At the DFT-r2SCAN level, NbCo (space group Cmcm) shows a field gradient Vzz (Nb) of -2.08 ×10²¹ V/m², a field gradient's asymmetry (Nb) of 0.25, a quadrupole coupling size (Nb) of 16.1 MHz, a highest NQR line (Nb) of 2.67 MHz, a field gradient Vzz (Co) of 4.21 ×10²¹ V/m² and a field gradient's asymmetry (Co) of 0.63. At the r2SCAN+rVV10 level, La6PSe2S3 (space group C2/m) shows a reflectance (450 nm) of 20 %, a reflectance (550 nm) of 10 %, a reflectance (633 nm) of 28 % and a reflectance (650 nm) of 36 %. According to r2SCAN+U, Y3VO6 (space group Cmc21) has an electron mass (along a) of 14 m_e and an electron mass (along c) of 18 m_e. At the DFT-r2SCAN level, Zr2O (space group P-31m) shows a mean Bader charge (Zr) of 0.75 e and a mean Bader charge (O) of -1.49 e.